Computed values

At the hybrid DFT (HSE06) level, monoclinic BiYAl2O6 (Cm, monoclinic) shows an average distance from Bi to its 3 nearest neighbors of 2.167 Å and an average distance from Y to its 3 nearest neighbors of 2.136 Å.